Calculated properties

| compound | symmetry | system | functional | remark | result |
|---|---|---|---|---|---|
| Co3 Fe3 Ge1 Li1 Si3 | #160 | - | rSCAN | - | density of states within about 0.4 eV of the Fermi level 0.586 states/eV per atom; spin polarisation near the Fermi level -38.20 %; largest spin moment on one atom 2.306 μB |
| Ga3 Ti5 | #193 | - | PBEsol | - | density of states within about 0.4 eV of the Fermi level 0.956 states/eV per atom |
| Nb2WCN2 | P3m1 | neutral C vacancy, 24-atom cell | PBE | - | density of states within about 0.4 eV of the Fermi level 0.363 states/eV per atom |
| Al5 Ti2 | #166 | - | PBE | - | density of states within about 0.4 eV of the Fermi level 0.662 states/eV per atom |
| Al4 Nb1 Ta3 Te16 | - | isolated sheet | PBE | - | density of states within about 0.4 eV of the Fermi level 0.367 states/eV per atom |
| FePtNi | P3m1 | - | vdW-DF2 | - | density of states within about 0.4 eV of the Fermi level 0.915 states/eV per atom; spin polarisation near the Fermi level -54.30 %; largest spin moment on one atom 2.783 μB |
| C2 Ti1 Zr1 | #166 | - | LAK | - | density of states within about 0.4 eV of the Fermi level 0.134 states/eV per atom |
| Al2 C4 Mo3 Ta3 | #156 | niobium atom occupying a molybdenum lattice site (site 3 of 3), 11.1% Nb | PBE | - | density of states within about 0.4 eV of the Fermi level 0.425 states/eV per atom |
| Au3 Mg2 | #164 | lead atom occupying a magnesium lattice site, 8.33% Pb | PBEsol+D3(BJ) | - | density of states within about 0.4 eV of the Fermi level 0.308 states/eV per atom |
| La1 Te3 | - | selenium atom occupying a tellurium lattice site (5-fold site) in a sheet, 1 in 24 | WC | - | density of states within about 0.4 eV of the Fermi level 0.267 states/eV per atom |
| Hf1 O8 Ti2 W1 | #35 | neutral hafnium-on-titanium antisite (site 1 of 2), 24-atom cell | PBE | - | density of states within about 0.4 eV of the Fermi level 0.365 states/eV per atom; spin polarisation near the Fermi level 37.81 %; net spin moment of the cell 1.977 μB; largest spin moment on one atom 0.860 μB |
| As1 Nb1 Si1 | #129 | bismuth atom occupying an arsenic lattice site, 1 in 8 | PBE | - | density of states within about 0.4 eV of the Fermi level 0.257 states/eV per atom |
| La1 Ru2 Si2 | #139 | neutral silicon vacancy defect, 25-atom cell | PBEsol | - | density of states within about 0.4 eV of the Fermi level 0.632 states/eV per atom |
| La1 Mn1 Si2 | #63 | neutral lanthanum vacancy defect, 32-atom cell | LAK | - | density of states within about 0.4 eV of the Fermi level 0.505 states/eV per atom; spin polarisation near the Fermi level -12.81 %; net spin moment of the cell 24.19 μB; largest spin moment on one atom 3.267 μB |
| MnCoGe2 | P6/mmm | - | LDA | - | density of states within about 0.4 eV of the Fermi level 0.726 states/eV per atom; spin polarisation near the Fermi level 16.89 %; largest spin moment on one atom 1.492 μB |
| Ni | - | substitutional zinc impurity, 1 in 27 | WC | - | density of states within about 0.4 eV of the Fermi level 1.434 states/eV per atom; spin polarisation near the Fermi level -66.90 %; largest spin moment on one atom 0.702 μB |
| WSiC2 | P63mc | - | AM05 | - | density of states within about 0.4 eV of the Fermi level 0.452 states/eV per atom |
| ScVBr6 | P-31m | - | LDA | doubtful | density of states within about 0.4 eV of the Fermi level 0.440 states/eV per atom; spin polarisation near the Fermi level 96.14 % |
| Cu1 Mn1 Sb1 | #119 | neutral copper-on-antimony antisite, 24-atom cell | r2SCAN | - | density of states within about 0.4 eV of the Fermi level 0.269 states/eV per atom; spin polarisation near the Fermi level -3.29 %; net spin moment of the cell 0.354 μB; largest spin moment on one atom 4.184 μB |
| Co1 Cu2 Pt3 | #156 | - | PBEsol | - | density of states within about 0.4 eV of the Fermi level 0.805 states/eV per atom; spin polarisation near the Fermi level -34.55 %; largest spin moment on one atom 1.836 μB |
| C1 Si2 | #156 | neutral carbon-on-silicon antisite (next to 4 C), 24-atom cell | GFN1-xTB (tight binding) | - | density of states within about 0.4 eV of the Fermi level 0.175 states/eV per atom |
| Hf2SSe2Te | Pm | neutral Se-on-S antisite, 24-atom cell | r²SCAN+D3(BJ) | doubtful | density of states within about 0.4 eV of the Fermi level 0.060 states/eV per atom |
| Al10 Ba10 Bi1 In1 | #25 | yttrium atom occupying a barium lattice site (next to 6 Al, 7 Ba, 2 Bi and 1 In), 10% Y | r2SCAN | - | density of states within about 0.4 eV of the Fermi level 0.471 states/eV per atom |
| TaWSSe3 | P3m1 | neutral Cu interstitial, 24-atom cell | PBE | - | density of states within about 0.4 eV of the Fermi level 0.275 states/eV per atom |